LAK on r²SCAN geometries gives an In atom (with a share of the trapped electrons; neighbours O at 2.19, 2.22, 2.23 and 2.42 Å; nearest metal Zn at 2.85 Å; 3.47 Å from the defect) at an O vacancy holding one H (charge -1; as H on metal; the missing O was bonded to 1 In, 1 Ga and 2 Zn; nearest metals Zn at 2.0 Å, Ga at 2.0 Å, In at 2.1 Å, Zn at 2.3 Å and Zn at 3.4 Å) in amorphous indium gallium zinc oxide with an atomic ratio of In:Ga:Zn = 1:1:2 (remark: such values missed their lab check, which had only other elements; a learned potential made the glass; it may ionize in a larger cell; metals trap two of the electrons, and in HSE06 such forms are almost never as stable as charge +1) a ¹¹⁵In NMR quadrupolar coupling parameter C_Q of 384 MHz and an EFG asymmetry parameter η of 0.59. GGA-PBEsol predicts that Ta at the symmetric tilt GB in hcp Ru with boundary plane (112̄3) and tilt axis [11̄00] (1.21 solute atoms per nm²) (remark: the same calculation in r2SCAN missed its lab check) has an energy change on moving the solute from its most stable bulk Ru site to the most stable segregation site (negative if bound) of -0.92 eV.